Simulation summary

Within ωB97M-V//r2SCAN+rVV10, MoCl5/a-SiO2 (dried surface, strained exposed Si, 1.4 free OH nm⁻²) (coverage 0.69 per nm², reacted: split into MoCl4 (on O) and Cl (on Si), 1 Mo-Cl bond opened) (remark: the same calculation in r2SCAN+rVV10 missed its lab check; one small patch, and a learned potential made the glass; the surface is metastable, as it has a lower form; other products may be lower) is found to have a reactive adsorption energy from the gas (negative if exothermic) of -3.22 eV.

Within rev-vdW-DF2//r2SCAN+rVV10, AlHMe2 adsorbed on Si(100)-(2×1), with one Cl on each dimer atom (coverage 0.85 per nm², reacted: split into AlCH4Cl (with Cl from the surface, on Cl) and CH3 (on Si), 1 Al-C bond opened) (remark: not checked against measurements; counts from the monomer, though the vapour can be largely dimers; other products may be lower) is found to have a reactive adsorption energy from the gas (negative if exothermic) of -1.32 eV.